First-principles data

a single Ru adatom at a close-packed step of Pd(100) was studied in transition-state theory on PBEsol (remark: the same calculation in r2SCAN+rVV10 missed its lab check on barriers; the adatom is metastable, as it's lower once it enters or rearranges the surface), where its ledge-diffusion hop rate per path along the step bottom at 25 °C equals 0.19 s⁻¹, its ledge-diffusion hop rate per path along the step bottom at 100 °C equals 94 s⁻¹, its ledge-diffusion hop rate per path along the step bottom at 250 °C equals 110000 s⁻¹ and its ledge-diffusion hop rate per path along the step bottom at 400 °C equals 5.4e+06 s⁻¹.